| Formula | System | Method | Remark | Result |
|---|---|---|---|---|
| hydroxylated (0001) surface of α-Al2O3 with a bridging OH density of 15.3 nm⁻² | reaction O-H* + SiH2I2 → O-SiH2I* + HI (first ligand exchange), 1.37 nm² cell | ωB97M-V//r²SCAN+rVV10 | r2SCAN+rVV10 missed its lab check on barriers; the saddle covers only part of the step | Ea (relative to an intermediate) 0.29 eV; ETS relative to separated reactants -0.43 eV; ΔE‡_overall, largest rise from any state to a subsequent one, desorption step included 0.71 eV |
| OH-terminated amorphous SiO2 (4.1 OH nm⁻²) | reaction OH* + pyrrole → NC4H4* + H2O, 1.45 nm² cell | HSE06-D3(BJ)//r²SCAN+rVV10 | r2SCAN+rVV10 missed its lab check on barriers; an approximate top, which may be no true saddle; one patch of a glass that a learned potential made; the adsorbed and transition states count from slightly different forms of the surface; the slab has a lower form | activation energy from the adsorbed state 1.79 eV |
| OH-terminated amorphous HfO2 (6.7 OH nm⁻²) | reaction C6H11* + H2 → C6H12 + H* at a full inhibitor layer of 3-hexyne (bound by hexyne + H* → C6H11*; 2.5 per nm²), 1.19 nm² cell | ωB97M-V//r²SCAN+rVV10 | r2SCAN+rVV10 missed its lab check on layers' densities and losses; a higher saddle may lie on the way; one patch of a glass that a learned potential made | activation energy from the adsorbed state 3.30 eV; ETS relative to the separated reactants 3.14 eV |
| otherwise Br-passivated Si(001)-2×1 surface | reaction BH3(g) → BH2* + H* (dissociative adsorption) at the two atoms of one dimer (bare Si and bare Si), 2.36 nm² cell | HSE06-D3(BJ)//r²SCAN+rVV10 with a CCSD(T) cluster correction | r2SCAN+rVV10 missed its lab check on barriers; a higher saddle may lie on the way; the saddle covers only a later part of the step | E_act, measured from the start of the reaction coordinate -0.02 eV; ETS relative to separated reactants -2.04 eV; Ea,rev 0.10 eV |
| bare ruthenium(0001) | reaction Al(iBu)3 → C12H26Al* + H* (by C-H scission; Al(iBu)3 = triisobutylaluminium), 1.57 nm² cell | rev-vdW-DF2//r²SCAN+rVV10 | r2SCAN+rVV10 missed its lab check on barriers; a lower path may exist | activation energy from the adsorbed state 0.45 eV; ETS relative to the separated reactants -2.18 eV |
| fluorinated β-phase Ga2O3(010) with 11.6 F per square nanometre | ligand transfer F* + HCOOH → HCOO* + HF, which hands HCOO to a top Ga atom (originally bonded to 3 F and 2 O), 1.37 nm² cell | r²SCAN+rVV10 | this method missed its lab check on barriers; a lower path may exist; the barrier may be largely the molecule's release from another site; the saddle may be that of another motion; the surface is metastable, as it has a lower form | activation barrier relative to the adsorbed state 1.11 eV; transition state energy with respect to the separated reactants -0.57 eV; transition-state energy relative to the adsorbed products 1.11 eV |
| clean (111) surface of Cu | reaction SiMe3(NMe2) → SiMe3* + NMe2* (dissociative adsorption), 0.88 nm² cell | r²SCAN+rVV10 | this method missed its lab check on barriers | activation barrier relative to the adsorbed state 1.80 eV; ETS relative to separated reactants 0.87 eV; Ea,rev 1.33 eV; overall reaction barrier, maximum energy rise from any state to a subsequent state 1.80 eV |
| Si0.5Ge0.5(100) with each Si–Ge dimer capped by OH at Si and H at Ge, alternating sides along the row | etch step (*Ge)(*GeH)(*Si)Si(OH) + HF(g) + H2O(g) → (*GeH)(*Si)SiF(OH) + *GeH + H2O(g) (HF breaking the Si-Ge back bond, with H2O as the proton's relay), at the Si that starts bonded to O at 1.66, Si at 2.36, Ge at 2.39 and Ge at 2.47 Å, whose 2.39 Å bond breaks, 1.22 nm² cell | RPBE//r²SCAN+rVV10 | r2SCAN+rVV10 missed its lab check on barriers; one random arrangement of the alloy | activation barrier relative to the adsorbed reactants 2.18 eV; TS energy relative to isolated reactants 1.53 eV; backward activation energy Ea,b (adsorbed products as reference) 1.78 eV |
| hydroxylated bixbyite In2O3(111) with 3.4 bridging OH/nm² | reaction O-H* + Ti(OiPr)4 → O-Ti(OiPr)3* + iPrOH (first ligand exchange), 1.78 nm² cell | rev-vdW-DF2//r²SCAN+rVV10 | r2SCAN+rVV10 missed its lab check on barriers | activation barrier relative to the adsorbed state 0.42 eV; ETS relative to separated reactants -1.35 eV; energy barrier of the reverse surface reaction, from adsorbed products 0.92 eV; ΔE‡_overall, largest rise from any state to a subsequent one, desorption step included 1.28 eV |
| model native oxide of Cu: Cu2O(100), bridging OH coverage 5.6 per nm² | reaction butanal → C4H7O* + H* (by C-H scission), 1.43 nm² cell | r²SCAN+rVV10 | this method missed its lab check on barriers | activation energy from the adsorbed state 1.45 eV; ETS relative to the separated reactants 0.70 eV |
| hydroxylated wurtzite ZnO(0001), with 5.6 bridging OH per nm² | reaction O-H* + Hf(NMe2)4 → O-Hf(NMe2)3* + HNMe2 (Hf(NMe2)4 = tetrakis(dimethylamido)hafnium), 1.08 nm² cell | optB88-vdW//r²SCAN+rVV10 | r2SCAN+rVV10 missed its lab check on barriers; crowded by its periodic images; includes a rearrangement of the surface; the polar slab has an unscreened field | activation energy from the adsorbed state 0.39 eV |
| GaN(0001) with 75% of the surface Ga atoms terminated by NH2 and 25% by NH3 | etch step *Ga + *NH2 + HF(g) → *Ga-F + NH3(g) (HF turning NH2 into NH3), 1.05 nm² cell | HSE06-D3(BJ)//r²SCAN+rVV10 | not checked against measurements; a barrierless path may exist; a higher saddle may lie on the way; the polar slab has an unscreened field; the saddle covers only a later part of the step | transition-state energy relative to the initial state of the path 1.15 eV; transition state energy with respect to the separated reactants 0.27 eV |